Cd2SSe [Cm] (Cm order with 56% unlike pairs) was studied in DFT (PBEsol) (remark: doubtful: it includes the strain energy of another functional's geometry), where its configurational energy relative to the ordered Cm structure containing 44% unlike pairs equals -1.821 meV/atom.